Simulation summary

We ran HSE06 hybrid DFT on a gold-on-magnesium substitution in Mg2Ag5Cu in Pbam, #55 (1 in 8) and found that its substitutional energy is 0.3 eV.
When BeHg3Zn2Te6 in Cm is calculated with HSE06 hybrid DFT, the computed maximum gap around the Fermi energy is 1.026 eV and the computed HOMO-LUMO gap is 1.026 eV.
When a nickel-on-tin substitution in Ta3Sn in Pm-3n, #223 (1 in 8) is calculated with r2SCAN meta-GGA, the N(E) within ~0.4 eV of E_F is 0.995 states/eV per atom.
We ran PBEsol+DMFT on a (001) film of LaPd4Sn6 (about 10 Å thick (on the ordered crystal's own axes), with Ge for the outermost Sn) and found that its largest persistent d-electron local moment in the paramagnet is 0.000 μB, its largest instantaneous d-shell magnetic moment is 0.720 μB and its quasiparticle mass enhancement is 1.007.
We ran HSE06 hybrid DFT on a neutral cobalt antisite on the titanium site (11-fold site) in Ti6CoS2 in P31m, #157 (27-atom cell, from the pure elements) (remark: doubtful: it includes the strain energy of another functional's geometry) and found that its energy of formation is 2.3 eV.
We ran DFT (PBEsol) on PbSnSe3 in C2, #5 and found that its unit-cell edge length a is 5.489 angstrom, its lattice constant b is 10.07 angstrom, its unit-cell edge length c is 5.512 angstrom, its density is 6.133 g cm⁻³, its mean nearest-neighbor separation is 2.769 angstrom and its average distance between Pb and its 7 nearest neighbours is 3.191 angstrom.
We ran HSE06 hybrid DFT on a neutral silicon vacancy in CaZnSi in P63/mmc, #194 (24-atom cell) and found that its N(E) within ~0.4 eV of E_F is 0.290 states/eV per atom.
We ran r2SCAN+D3(BJ) on Ag substituting for Zn in RuRhZnSn in F-43m (1 in 8) (remark: doubtful: it includes the strain energy of another functional's geometry) and found that its substitutional energy is 1.4 eV.